Calculated properties

optB88-vdW run on (1 0 0)-oriented MoGeSi surface (Cmmm), slab thickness = 4.6 Å finished: density of states within about 0.2 eV of the Fermi level = 0.653 states/eV per atom
rVV10 run on Ge2SnN4 (R3m) (remark: doubtful) finished: hole mass (harmonic mean over directions) = 0.889 m_e
r²SCAN run on Zr4N4Cl3Br, neutral bromine antisite on the chlorine site (site 2 of 2) in a sheet, simulation box of 36 atoms (remark: doubtful) finished: electron affinity = 4.56 eV
PBEsol run on YbMg2Sb2 (P-3m1), (0001) surface, 14.8 Å film finished: surface energy = 0.59 J/m²
HSE06@PBE run on (1 1 0)-oriented body-centered tetragonal ZnO surface, slab thickness = 13.7 Å finished: electron affinity = 4.66 eV [experiment: ZnO (P63mc): electron affinity = 4.2 eV]
PBE run on scheelite ZrGeO4 finished: calculated widest gap near the Fermi level = 3.982 eV, calculated gap between filled and empty levels = 3.982 eV
PBE+D3(BJ) run on Sn3S5Se (R3), free-standing 2D crystal, number of layers: 3 (remark: doubtful) finished: electron affinity = 5.41 eV
PBE run on Li2NbBiO6 (R3), tin dopant on a bismuth site, 1 in every 4 substituted (remark: doubtful: it includes the strain energy of another functional's geometry) finished: substitution energy = -0.64 eV
PBEsol run on rock salt TiN (Fm-3m), zirconium dopant on a titanium site, 6.25% Zr substitution finished: lattice constant a = 4.233 Å, mean distance from the doped site to its 6 nearest neighbours = 2.173 Å, change in volume per atom = 1.893 %
HSE06 run on (11-20)-oriented Zr2IrAuSn2 surface (R3m), slab thickness = 4.5 Å (remark: doubtful: the step to a band edge, which was taken from another method's bands, may not hold here) finished: calculated smallest direct gap = 0.581 eV
LDA run on (0 1 0)-oriented TiSi surface (Cmmm), slab thickness = 6.3 Å finished: calculated band gap = 0.00 eV [experiment: bulk TiSi (Pnma): band gap = 0 eV (metallic, no gap)]
PBEsol run on C15 ZrZn2 (Fd-3m), neutral zinc antisite on the zirconium site, supercell of 24 atoms, under zinc-rich conditions finished: defect formation energy = -0.30 eV
MACE-MPA-0+D3(BJ) (machine-learned potential) run on tetragonal SrHfO3 (I4/mcm) finished: volume = 13.7 Å³ per atom
LDA run on InGa3O6 (Cm), neutral vacancy on the oxygen sublattice (site 2 of 6), 30-atom simulation cell, with respect to the elemental phases (remark: doubtful: it includes the strain energy of another functional's geometry) finished: defect formation energy = 4.43 eV
r²SCAN run on K2TaAsO6 (Fm-3m) finished: volume = 11.4 Å³ per atom
r²SCAN run on YIn3N4 (Pm-3m), Si substituting for N (next to 4 In and 2 Y), 1 in 16 finished: density of states within about 0.4 eV of the Fermi level = 0.165 states/eV per atom